{"formula": "MoIrSi", "sg": "Pnma, No. 62", "xc": "LAK", "near-Fermi-level density of states (DOS, window half-width ≈ 0.4 eV) [states/eV per atom]": 0.666}
{"formula": "MoAs₂", "sg": "Cmc2₁, No. 36", "case": "+2% biaxial strain in (001), no Poisson relaxation", "xc": "r2SCAN-L", "near-Fermi-level density of states (DOS, window half-width ≈ 0.2 eV) [states/eV per atom]": 0.219, "total energy per atom referenced to zero strain [meV atom⁻¹]": 14.02, "average in-plane stress (tensile positive) [GPa]": 6.202}
{"formula": "Ga2InPAs2", "sg": "P3m1", "case": "-1.5% biaxial strain in the (0001) plane", "xc": "DFT-PBEsol", "cell volume per atom [Å^3/atom]": 23.0}
{"formula": "VFeAs2", "sg": "Pmc21", "case": "spins up-down-up-down", "xc": "DFT-PBEsol", "avg. NN distance r_NN [angstrom]": 2.370}
{"formula": "Sr₂CaLaNi₈", "sg": "R3m, No. 160", "xc": "DFT (r2SCAN)", "cell volume per atom [Å^3/atom]": 16.1}
{"formula": "YMnCuAs₂", "sg": "I-4m2, No. 119", "xc": "DFT (r2SCAN)", "remark": "not the ground state; doubtful: it relaxed to a cell whose proportions differ from the given one's by over 8%", "formation energy per atom [eV per atom]": -0.71}
{"formula": "CrRu₂", "sg": "C2/m, No. 12", "case": "under biaxial strain of +2.4% in the (001) plane", "xc": "DFT-PBEsol", "cell volume per atom [Å^3/atom]": 13.1}
{"formula": "BaGe₂", "sg": "P6/mmm, No. 191", "case": "lattice fixed to that of BaSi₂", "xc": "WC", "near-Fermi-level density of states (DOS, window half-width ≈ 0.2 eV) [states/eV per atom]": 0.598, "mean Fermi speed [10⁵ m/s]": 5.761}
{"formula": "MgMoF₆", "sg": "P-31c, No. 163", "case": "under biaxial strain of +0.8% in the (0001) plane", "xc": "DFT-PBEsol", "cell volume per atom [Å^3/atom]": 13.2}
{"formula": "Hf₂NbSe₆", "sg": "C2/m, No. 12", "xc": "MACE-MPA-0 (machine-learned potential)", "remark": "doubtful: it includes the strain energy of another functional's geometry", "formation energy per atom [eV per atom]": -1.14}
{"formula": "MnCo", "sg": "Pm-3m", "case": "+3% uniaxial strain along [001]", "xc": "DFT (r2SCAN)", "near-Fermi-level density of states (DOS, window half-width ≈ 0.2 eV) [states/eV per atom]": 0.762, "mean Fermi speed [10⁵ m/s]": 3.519, "spin polarization P close to the Fermi level [%]": 85.80, "maximum local spin moment [μB]": 3.006, "total energy per atom referenced to zero strain [meV atom⁻¹]": 8.381, "uniaxial stress σ (positive in tension) [GPa]": 6.222}
{"formula": "TiCo5", "sg": "Cm", "case": "+1.5% biaxial strain in the (010) plane, other dimensions held", "xc": "PBEsol+DMFT", "maximum long-time d-shell magnetic moment in the paramagnetic phase [μB]": 0.551, "largest instantaneous d-electron local moment [μB]": 1.628, "quasiparticle mass enhancement": 1.821}
{"formula": "ScBr₂I", "sg": "C2/m, No. 12", "case": "under biaxial strain of +2.4% in the (001) plane", "xc": "HSE06+BSE", "binding energy of the first direct exciton [eV]": 1.228, "spectral position of the lowest-energy bright exciton [eV]": 2.745, "n at 589 nm including e–h interaction": 2.337}
{"formula": "Ta₅Cr₂", "sg": "R-3m, No. 166", "case": "under biaxial strain of -0.75% in the (0001) plane", "xc": "DFT-PBEsol", "calculated E_gap [eV]": 0.00}
{"formula": "Pt₃PdNi₄", "sg": "Pmm2, No. 25", "xc": "DFT-PBEsol", "bulk elastic modulus [GPa]": 240}
{"formula": "TlCuTiTe₃", "sg": "P2₁/m, No. 11", "xc": "hybrid DFT (HSE06)", "cell volume per atom [Å^3/atom]": 27.7}